Simulation summary

SiMe3(NMe2) adsorbed on α-cristobalite SiO2(101) with 2.4 OSiMe3 and 2.4 OH per nm², coverage 0.61 per nm², intact
functional: rev-vdW-DF2//r2SCAN+rVV10
remark: not checked against measurements; one of several forms of this termination
adsorption energy (negative if bound): -0.46 eV

BCl3/fluorinated m-ZrO2(-111) (18.0 F nm⁻²), non-dissociative adsorption, θ = 0.75 nm⁻²
functional: rev-vdW-DF2//r2SCAN+rVV10
remark: not checked against measurements; the surface is metastable, as it has a lower form; a bond of the surface opens
adsorption energy (negative if bound): -0.12 eV